Task: estimate the DFT-r2SCAN result for Hf4Al2CN in P-3m1.
Answer: EFG Vzz (Al) -4.83 ×10²¹ V/m², EFG asymmetry parameter η at the Al site 0.00, magnitude of CQ(Al) 17.1 MHz, max. NQR freq. (Al) 5.14 MHz, EFG Vzz (C) 0.47 ×10²¹ V/m² and EFG asymmetry parameter η at the C site 0.00

Task: estimate the DFT-r2SCAN result for CaCuZn4 in Pmma.
Answer: formation enthalpy -0.18 eV per atom